Calculated properties

When a surface Ni atom (bonded to 4 Si, and to N of the adsorbate; 0.4 Å above the adsorbate-free surface's top heavy atom) beside intact adsorbed Hf(NEtMe)4 on bare NiSi(010), in the setting Pnma, whose b is the shortest axis (coverage 0.44 per nm²) is calculated with r²SCAN on r²SCAN+rVV10 geometries (remark: the thin slab distorts; the surface is metastable, as it has a lower form), the Bader charge of Ni (ground state) is -0.35 e and the Bader charge of Ni (with the core hole, counting its charge) is -0.01 e.